{"formula": "niobium iron antimonide", "sg": "F-43m", "case": "neutral antimony-on-iron antisite (Sb_Fe), 24 atoms/cell", "xc": "PBEsol", "average nearest-neighbor outward relaxation at the defect site [Å]": 0.199, "maximum host-atom displacement [Å]": 0.238}
{"formula": "A15 niobium-germanium", "case": "neutral niobium-on-germanium antisite (Nb_Ge), 32 atoms/cell", "xc": "PBEsol", "average nearest-neighbor outward relaxation at the defect site [Å]": 0.029, "maximum host-atom displacement [Å]": 0.034}
{"formula": "In1 N6 Sc2 Y3", "sg": "Pmm2", "case": "neutral indium-on-yttrium antisite (In_Y) (site 3 of 3), 24 atoms/cell", "xc": "PBEsol", "average nearest-neighbor outward relaxation at the defect site [Å]": 0.003, "maximum host-atom displacement [Å]": 0.069}
{"formula": "HfTiO4", "sg": "I-4m2", "case": "neutral Hf-on-Ti antisite, 30-atom cell", "xc": "r²SCAN", "average nearest-neighbor outward relaxation at the defect site [Å]": 0.077, "maximum host-atom displacement [Å]": 0.098}
{"formula": "Ga2SbAs", "sg": "P3m1", "case": "neutral As vacancy (site 2 of 3), 36-atom cell", "xc": "PBE", "average nearest-neighbor outward relaxation at the defect site [Å]": -0.245, "maximum host-atom displacement [Å]": 1.056}
{"formula": "barium antimonate", "sg": "P-31m", "case": "neutral oxygen vacancy (V_O), 27 atoms/cell", "xc": "PBEsol", "average nearest-neighbor outward relaxation at the defect site [Å]": -0.053, "maximum host-atom displacement [Å]": 0.205}
{"formula": "Ag6 In1 Sn1", "sg": "Pmm2", "case": "neutral tin vacancy (V_Sn), 32 atoms/cell", "xc": "PBE", "average nearest-neighbor outward relaxation at the defect site [Å]": -0.067, "maximum host-atom displacement [Å]": 0.124}
{"formula": "Ruddlesden–Popper Ba3Zr2O7", "case": "neutral oxygen vacancy (V_O) (site 2 of 3), 24 atoms/cell", "xc": "r²SCAN", "average nearest-neighbor outward relaxation at the defect site [Å]": 0.041, "maximum host-atom displacement [Å]": 0.041}
{"formula": "Mg1 O3 Zn2", "sg": "P3m1", "case": "neutral zinc vacancy (V_Zn) (site 2 of 4), 36 atoms/cell", "xc": "PBE", "average nearest-neighbor outward relaxation at the defect site [Å]": 0.295, "maximum host-atom displacement [Å]": 0.319}
{"formula": "RbMg2AsSe", "sg": "I-4m2", "case": "neutral As vacancy, under -1% of biaxial strain in the (001) plane (on the ordered crystal's own axes), 25-atom cell", "xc": "PBEsol", "average nearest-neighbor outward relaxation at the defect site [Å]": 0.204, "maximum host-atom displacement [Å]": 0.832}
{"formula": "Ge1 Pt2 Si1 Ti2", "sg": "R3m", "case": "neutral germanium-on-titanium antisite (Ge_Ti) (site 1 of 2), 24 atoms/cell", "xc": "r²SCAN", "average nearest-neighbor outward relaxation at the defect site [Å]": -0.018, "maximum host-atom displacement [Å]": 0.037}
{"formula": "Fe1 Ru1 S4", "sg": "P2/m", "case": "neutral iron vacancy (V_Fe), 24-atom supercell, +1.5% in-plane biaxial strain, (010)-oriented in the ordered crystal's frame", "xc": "PBEsol", "average nearest-neighbor outward relaxation at the defect site [Å]": 0.075, "maximum host-atom displacement [Å]": 0.101}
{"formula": "ordered Ge0.5Si0.5O2", "sg": "P21", "case": "neutral oxygen vacancy (V_O) (site 4 of 4), 24 atoms/cell", "xc": "LDA", "average nearest-neighbor outward relaxation at the defect site [Å]": -0.273, "maximum host-atom displacement [Å]": 0.481}
{"formula": "Ru2IrCuAl4", "sg": "Pmmm", "case": "neutral Ir vacancy, 32-atom cell", "xc": "PBE", "average nearest-neighbor outward relaxation at the defect site [Å]": -0.103, "maximum host-atom displacement [Å]": 0.135}
{"formula": "Mo2S3Te", "sg": "P3m1", "case": "neutral Te vacancy, 24-atom cell", "xc": "r²SCAN+rVV10", "average nearest-neighbor outward relaxation at the defect site [Å]": -0.067, "maximum host-atom displacement [Å]": 0.089}
{"formula": "SrMnO3", "sg": "I4/mcm", "case": "neutral O vacancy (site 1 of 2), 40-atom cell", "xc": "PBEsol", "average nearest-neighbor outward relaxation at the defect site [Å]": 0.038, "maximum host-atom displacement [Å]": 0.172}